Calculated properties

According to r2SCAN-D4/SMD//B3LYP-D4 with no outer waters, the aqueous conversion of [Hg(C3H3O4)(OH)(H2O)2] (distorted seesaw, singlet, ligand bound by 1 carboxyl O, protonated at carboxyl O) to [Hg(C3H3O4)(OH)(H2O)] (T-shaped, singlet, ligand bound by 1 carboxyl O, protonated at carboxyl O) (balanced by liquid water; ligand, in any protonation state: malonate) (remark: not checked against measurements) has a standard Gibbs energy change at 25 °C of -5.8 kJ/mol.
At the r2SCAN level, a Ga atom (neighbours O at 1.82, 1.83 and 1.83 Å; nearest metal Ga at 2.61 Å; 4.83 Å from the defect) with the most spin in its sphere at an O vacancy holding one H (charge 0; as H on metal; the missing O was bonded to 3 Ga; nearest metals Ga at 1.7 Å, Ga at 1.8 Å, Ga at 2.4 Å, Ga at 3.0 Å and Ga at 3.2 Å) in amorphous form of Ga2O3 (remark: a learned potential made the glass; this form is never the stable one in HSE06) shows a net s spin on the atom (in its PAW sphere) of 0.058 electrons, a net p spin on the atom (in its PAW sphere) of 0.091 electrons and a net d spin on the atom (in its PAW sphere) of 0.014 electrons.
According to r2SCAN+rVV10, a slab model of the orthorhombic Pca21 ZrO2 (011) surface (free-standing, 10 cation layers) (polar axis c, bare, faces named by its polarization as cut) (remark: not checked against measurements; the film left that phase as it relaxed, and what it became depends on the search) has a mean bond length in cation layer 1 (counted from the polarization's positive face) of 2.117 Å, a mean bond length in cation layer 2 (counted from the polarization's positive face) of 2.145 Å, a mean bond length in cation layer 3 (counted from the polarization's positive face) of 2.124 Å, a mean bond length in cation layer 4 (counted from the polarization's positive face) of 2.134 Å, a mean bond length in cation layer 5 (counted from the polarization's positive face) of 2.129 Å and a mean bond length in cation layer 6 (counted from the polarization's positive face) of 2.129 Å.
According to r2SCAN+rVV10, (Sc, P)-codoped t-HfO2 (P42/nmc) with dopants on 9.38% and 9.38% of cation sites, respectively (stress-free, one quasi-random Hf26Sc3P3O64 cell) (remark: this method missed its lab check; the tetragonal cell is distorted, and is tetragonal only on average; the cell is held, and may deform if free) has a mean static permittivity (at fixed strain) of 32.0, a lowest principal static permittivity (at fixed strain) of 21.8, a middle principal static permittivity (at fixed strain) of 31.4 and a highest principal static permittivity (at fixed strain) of 42.9.